Simulation summary

| crystal | case | method | net spin magnetization summed over all C sites [electrons] | net spin magnetization summed over all Si sites [electrons] | net spin magnetization summed over all Ti sites [electrons] |
|---|---|---|---|---|---|
| 4H-SiC | silicon antisite on the carbon site neighboring substitutional titanium on the silicon site, 4H polytype, charge -1, spin 1/2, on the quasi-cubic site of C and the quasi-cubic site of Si, about Cs symmetry | DD-PBE0 on HSE06 geometries | 0.18 | 0.23 | 0.59 |